We ran HSE06+D3 on C₈H₂₀Cu₂I₂N₄S₄ in P-1 (+0.75% biaxial strain in the (010) plane) and found that its calculated energy gap is 3.30 eV.
When SrY₂Cl₈ in P4/mmm is calculated with DFT (PBEsol), the Voigt–Reuss–Hill shear modulus is 17.42 GPa, the Hill Young's modulus E_H is 45.50 GPa, the single-crystal elastic constant C11 is 104.2 GPa, the single-crystal elastic constant C12 is 19.85 GPa and the single-crystal elastic constant C13 is 14.77 GPa.